Calculated properties

freestanding (011)-oriented ZrO₂ thin film 8 cation layers thick, cut from the ferroelectric orthorhombic Pca2_1 phase, c as the polar axis, uptake of 3 HCl per surface in a 38 Å² cell by r2SCAN+rVV10 (remark: not checked against measurements; includes the effect of the field from its faces' net charge; the bare film is only metastable; it may have no barrier to the lower form; only metastable) → energy change from the bare film (per HCl taken up, negative if favorable) -1.606 eV
freestanding (010)-oriented Hf₀.₅Zr₀.₅O₂ thin film 6 cation layers thick, cut from the ferroelectric orthorhombic Pca2_1 phase, polarization along the c axis, alternating Hf/Zr layers, coverage of 1 HCl per 27 Å² on each surface by LDA on r2SCAN+rVV10 geometries (remark: not checked against measurements; the bare film is only metastable) → energy change from the bare film (per HCl taken up, negative if favorable) -2.343 eV
freestanding (111)-oriented HfO₂ thin film 3 cation layers thick, cut from the ferroelectric orthorhombic Pca2_1 phase, c as the polar axis, 1×2 slab, 1 O²⁻ removed from the negative side and placed on the positive side in each 90 Å² cell by HSE06 on r2SCAN+rVV10 geometries (remark: not checked against measurements) → energy change from the bare film (per pair of charges put on the faces, negative if favorable) -0.237 eV, change in ionisation energy from the bare film (from the bulk band edge, mean of both faces) -0.06 eV